DFT results

- La2Ag3CuAl4 (P-4m2, no. 115), Cu_Ag^× (4-fold site), 40-atom cell, from the pure elements: PET-MAD-S 1.6 (machine-learned potential) E_form -0.2 eV
- CuAg3Cd2Si2S4Te4 (C2, no. 5): GGA-PBEsol (remark: doubtful: the gap is so narrow that the bands may be crossed or inverted) calculated VBM–CBM gap 0.1 eV
- Hf4Fe2PdPtSb4 (I-4): HSE06 hybrid DFT bulk modulus 153 GPa
- WFe3 (Pm-3m): r2SCAN meta-GGA electronic density of states near the Fermi level (within about 0.2 eV) 0.569 states/eV per atom, average Fermi velocity 3.581 10⁵ m/s, DOS spin polarization near E_F -67.64 %, maximum site-projected spin moment 1.611 μB
- AgTeSe4 (110) (P2/c, no. 13), 11.9 Å film: PET-OMAD-S (machine-learned potential) γ_surf 0.1 J/m2
- YScPd (P31m, no. 157), In_Sc, 1 in 9: GGA-PBEsol substitution energy E_sub -0.9 eV
- RbK2Cu3As2 (R-3m, no. 166), P_As, 1 in 8: GGA-PBEsol substitution energy E_sub -0.2 eV
- ScAl5N6 (P3m1), neutral Al vacancy (site 4 of 5), 48-atom cell: HSE06 hybrid DFT calculated maximum gap around the Fermi energy 1.373 eV, calculated occupied-unoccupied gap 1.373 eV, M_tot per cell 3 μB, maximum site-projected spin moment 0.639 μB
- NaNiO6I (P312, no. 149), Vac_O^×, 27-atom cell, from the pure elements: HSE06 hybrid DFT E_form 1.9 eV
- TeSO4 (100) (Ima2, no. 46), 9.9 Å film: r2SCAN meta-GGA ionisation energy 6.6 eV
- NaCd4As3 (R-3m, no. 166): HSE06 hybrid DFT electronic density of states near the Fermi level (within about 0.4 eV) 0.041 states/eV per atom
- Nb8AsP7 (Amm2), neutral Nb vacancy (site 4 of 6), 32-atom cell: GGA-PBEsol electronic density of states near the Fermi level (within about 0.4 eV) 0.441 states/eV per atom
- Hf4Bi5Sb3 (Fmm2): BLYP (remark: doubtful: it includes the strain energy of another functional's geometry) mixing energy relative to HfSb2 and HfBi2 in the P4/nmm structure 5.717 meV atom⁻¹
- ZrTiSe2Te2, sheet: HISS workfunction 5.0 eV
- Mg2SeTe (R3m), neutral Te vacancy, 52-atom cell, from the pure elements: PET-OMAD-S (machine-learned potential) E_form 2.9 eV
- zircon lutetium orthovanadate, Ni_V, 1 in 6: PBEsol+DMFT max. long-lived d moment (PM state) 0.651 μB, maximum equal-time d-shell moment 1.399 μB
- CoNi3 (R-3m, no. 166): MACE-MPA-0 (machine-learned potential) bulk modulus 214 GPa
- LaNiGe (11-20) (P63/mmc, no. 194), 8.2 Å film: HISS calculated VBM–CBM gap 0.0 eV
- ordered Mg0.5Hg0.5S (R-3m, no. 166): WC average volume per atom 24 Å^3/atom
- Rb2NiH4, film with its surfaces parallel to the (100) planes, about 9 Å thick (on the ordered crystal's own axes), with Cl for the outermost H: HSE12 calculated VBM–CBM gap 3.2 eV
- CdHgZnSe3 (Cm), (010) surface, 4.2 Å film: HISS ionisation energy 6.4 eV
- InAl4P4As (R3m), neutral As vacancy, 40-atom cell: r2SCAN meta-GGA (remark: doubtful: the moment doesn't fit the electron count, so bands are partly filled on this k-mesh) M_tot per cell 0.778 μB, maximum site-projected spin moment 0.076 μB
- AlSiP3 (100) (Pnma, no. 62), 5.9 Å film: HSEsol (remark: doubtful: the cells may differ in a second way, such as a distortion that only some of them made, so their differences needn't come from the stated change) calculated VBM–CBM gap 1.7 eV
- MnGe (P6/mmm), (10-10) surface, 15.9 Å film: r2SCAN+rVV10 (remark: doubtful: it includes the strain energy of another functional's geometry) γ_surf 1.5 J/m2